Calculations on oxygen vacancy with incorporated hydrogen near the interface between amorphous Al₂O₃ and the amorphous SiO₂ beneath it (5.2 Å into the amorphous Al2O3 from interface 1) with r2SCAN (remark: one site in one model; shallow levels aren't counted; the passivant doesn't stay bonded at the defect; includes a wider rearrangement of the stack; its depth differs with its charge) yield a stable charge with the Fermi level at the VBM of amorphous Al2O3 of 3 e and a stable charge with the Fermi level at the CBM of amorphous Al2O3 of 1 e.